Calculated properties

Calculations on IrRhZnGa (F-43m) with hybrid DFT (HSE06) yield a density of states within about 0.2 eV of the Fermi level of 0.192 states/eV per atom, a mean Fermi velocity of 11.68 10⁵ m/s, a shear modulus (Hill average) of 107.6 GPa, a Young's modulus (Hill average) of 278.4 GPa, an elastic constant C11 of 351.0 GPa and an elastic constant C12 of 161.3 GPa.